First-principles data

1. MnIF [P2_1/c]: r2SCAN+U+rVV10 shifted to the HSE06 gap n_b(589 nm) 1.97, refractive index at 589 nm at 18° to the c axis 2.00, index of refraction at 38° to the a-axis for a wavelength of 589 nm 2.01
2. Cu2Pt2P [Ccc2]: r2SCAN meta-GGA per-atom electron population of the occupied Pt(5d) states 9.0, centre of gravity of the occupied Pt 5d states with respect to the Fermi energy -3.51 eV, per-atom electron population of the occupied Cu(3d) states 9.7, centre of gravity of the occupied Cu 3d states with respect to the Fermi energy -2.95 eV, per-atom electron population of the occupied P(3p) states 3.8, centre of gravity of the occupied P 3p states with respect to the Fermi energy -5.85 eV
3. Ga5CuLa6 [Cmmm]: r2SCAN meta-GGA hyperbolic window width 0.00 eV, interband ε_2 averaged over 800–2500 nm 37
4. Zn5Au4Cu [P4/mmm]: r2SCAN meta-GGA density of states at the Fermi energy 0.23 per eV per atom